ordered Mg0.5Hg0.5S in R3m, #160, neutral Hg-site vacancy (VHg), 28-atom cell, chemical potentials of the pure elements by DFT (PBEsol) -> formation energy 2.97 eV
hunchunite (PbAu2), neutral Au-site vacancy (VAu), supercell of 24 atoms, under lead-rich conditions by DFT (PBEsol) -> formation energy 0.65 eV